According to r2SCAN with HSE06 band edges, the N vacancy in BaSi₆N₈ [Imm2] (crystallographic site 4c, frac. coords. [0.22, 0, 0.54]) has a unpaired electrons (charge +2) of 1, a unpaired electrons (charge +1) of 0.00, a unpaired electrons (charge 0) of 1, a unpaired electrons (charge -1) of 0.00 and a unpaired electrons (charge -2) of 1.